Computed values

* Mg3B18C2 [R-3m]: r²SCAN volume 8.1 Å³/atom
* Li5SbSe [P63/mmc]: r²SCAN volume 19.3 Å³/atom
* Cs3Fe3Os4O16 [P-43m]: r2SCAN+U volume 20.3 Å³/atom
* monoclinic O5Sc2Sn [No. 15]: r2SCAN+rVV10 volume 11.6 Å³/atom
* Be4AlO4N [R-3m]: r²SCAN volume 7.3 Å³/atom
* BaSrNi2O4 [I4/mmm]: r²SCAN volume 13.9 Å³/atom
* orthorhombic CsRbSnZn [No. 40]: r²SCAN volume 42.0 Å³/atom
* triclinic Sb2Se5W [No. 1]: r2SCAN+rVV10 volume 27.3 Å³/atom